crystal & method & remark & dissociation energy at 0 K [eV] \\
\hline
rearranged Ti(SiH₃)Cl₃⁺ → Ti(SiH₃)Cl₂ + Cl⁺ (gas phase) & ωB97M-V//ωB97X-D3(BJ) & not checked against measurements & 9.49 \\
gas-phase dissociation HfBr(NMe2)3⁻ → HfBr(NMe2)2 + NMe2⁻ & ωB97M-V//ωB97X-D3(BJ) & not checked against measurements; the ion is at best metastable; a dipole-bound anion wouldn't show in this basis & 3.43 \\
gas-phase reaction SiFCl₂Br⁻ → SiCl₂Br + F⁻ & ωB97M-V//ωB97X-D3(BJ) & not checked against measurements & 4.02 \\
Ru⁺ production from gas-phase RuS⁺ by loss of atomic sulfur & ωB97M-V//ωB97X-D3(BJ) & not checked against measurements; unsure, as CCSD(T) disagrees; includes a large, rough spin-orbit shift; a ground state's spin is unsure; an atom's spin-orbit lowering may be too small & 2.46 \\